* NpCo2Ge2 [I4/mmm]: PBEsol+U average DOS within approximately ±0.2 eV of the Fermi level 1.909 states/eV per atom, spin polarisation near the Fermi level 71.40 %, highest spin magnetic moment among all atomic sites 3.375 μB
* MgGa2S2Se2 [P1]: DFT-r2SCAN V/N 23.9 Å³ per atom
* ordered Nb3In0.25Al0.75 [Pmmm], -1.5% uniaxial deformation along [010]: DFT-r2SCAN a-axis lattice constant 5.229 Å, lattice parameter b 5.157 Å, c lattice constant 10.45 Å, calculated density 7.723 g/cm3, ⟨dNN⟩ 2.626 Å, minimum first-shell distance around Nb 2.466 Å
* cesium rubidium tin oxide (CsRbSn2O3) [R-3m], [1-100]–[0001] shear strain: +3.6%: r²SCAN-L hole effective mass (harmonic mean over directions) 0.278 mₑ, strain energy per atom 1.715 meV/atom, shear stress τ 0.551 GPa